Computed values

GGA-PBEsol gives HfO6Pb2Ti (#99) (ε_biax = -1% in the (001) plane) a mean atomic volume of 13.2 Å3/atom.
GGA-PBEsol predicts that O4ScTa (#115) (at 10 GPa) has a directionally averaged hole effective mass (harmonic mean) of 1.095 m0.
GGA-PBE predicts that KO6ScZr2 (#121) has a theoretical band gap of 2.99 eV.
SevenNet-l3i5+D3(BJ) (machine-learned potential) predicts that In2AlAs3 (P3m1) has a B0 of 59 GPa.
GGA-PBEsol gives AlGaO3 (R3c) (+0.5% uniaxial strain along [0001]) (remark: doubtful) a σ (uniaxial, tension positive) of 1.827 GPa.
PET-OMat-S (machine-learned potential) gives ordered Sn0.5Ge0.5 (#24) a mean atomic volume of 30.0 Å3/atom.
GGA-PBEsol predicts that HfZrSi2O8 (I-4m2) (at 12 GPa) has a unit-cell edge length a of 6.480 Å, a cell length c of 5.902 Å, a ρ_calc of 6.082 g/cc, a mean distance to the closest neighbouring atom of 1.688 Å, a shortest O–neighbor distance in the first coordination shell of 1.611 Å and a longest O–neighbour distance in the first coordination sphere of 1.611 Å.
GGA-PBEsol gives a sheet of MgMnSSe (remark: not the ground state) a mean distance to the closest neighbouring atom of 2.477 Å, a vertical distance between the top and bottom atoms of 2.560 Å, a unit-cell edge length a of 4.284 Å, a b lattice parameter of 4.328 Å and an average of the 8 shortest interatomic distances from the Mg site of 2.776 Å.
GGA-PBE predicts that fcc Fe (Fm-3m) (remark: not the ground state) has a DOS within ~0.2 eV of EF of 1.482 states/eV per atom, a Fermi-surface average of vF of 3.761 10⁵ m/s, a spin polarization near EF of 13.28 %, a G_VRH of 141.0 GPa, an aggregate Young's modulus Y (VRH) of 346.1 GPa and an elastic constant C44 of 184.3 GPa. Measurements on it find a Young's modulus of 120 GPa (austenite (fcc), 1185 K, dynamic technique) and a C44 of 77 GPa (γ (fcc), single crystal, 1428 K, adiabatic, approximate). Measurements on Fe (α, Im-3m) find a shear modulus of 82 GPa (293 K).
GGA-PBE predicts that AuCrO2 (#166) (at 10 GPa) has a maximum site-projected spin moment of 2.726 μ_B.
rVV10 gives PbS2Se2W (#8) (at the lattice parameters of SnWS2Se2) a DOS within ~0.2 eV of EF of 0.299 states/eV per atom.
GGA-PBEsol gives Au3Ge (Fm-3m) (at 10 GPa) a mean atomic volume of 16.5 Å3/atom.